Simulation summary

HfTi2N4 (Cmcm); r²SCAN; bulk modulus B 266 GPa
LaIrGeO (#129); r²SCAN; bulk modulus B 101 GPa
TlSbP2Se6 (#4); r²SCAN+rVV10; bulk modulus B 21 GPa
GaTiTaO6 (#102); r²SCAN+rVV10; bulk modulus B 241 GPa
Y4ScSi2B8 (P4/mbm); r²SCAN; bulk modulus B 135 GPa
V3Pd5 (#55); r²SCAN; bulk modulus B 168 GPa
HfMnNi6 (#194); r²SCAN; bulk modulus B 186 GPa
LiCu3TiSe4 (#215); r²SCAN+rVV10; bulk modulus B 52 GPa
ThRhSn (#189); DFT-LDA; bulk modulus B 142 GPa
Cr2Ga (#139); r²SCAN; bulk modulus B 98 GPa
Ba16Mn7GaO32 (#12); r²SCAN+U; bulk modulus B 101 GPa
ZnTa2O6 (Pbcn); r²SCAN; bulk modulus B 165 GPa
orthorhombic PdSn; r²SCAN; bulk modulus B 108 GPa
HfRuGe (#189); r²SCAN; bulk modulus B 203 GPa
LaUO4 (#166); r²SCAN; bulk modulus B 182 GPa
PrAsO4 (I41/a); r²SCAN; bulk modulus B 145 GPa
ZrNb2Fe9 (#166); r²SCAN; bulk modulus B 164 GPa
La6InSi2 (#71); r²SCAN; bulk modulus B 42 GPa
La2Ni4GeP3 (#99); r²SCAN; bulk modulus B 107 GPa
SbAsSe3 (#14); r²SCAN; bulk modulus B 13 GPa
Ir5Sn7 (#107); r²SCAN; bulk modulus B 156 GPa
K2NiF4-type Ca2GeO4 (I4/mmm); r²SCAN; bulk modulus B 155 GPa
Ti3SnN2 (#194); r²SCAN; bulk modulus B 182 GPa
GdTaRu2 (#123); r²SCAN; bulk modulus B 170 GPa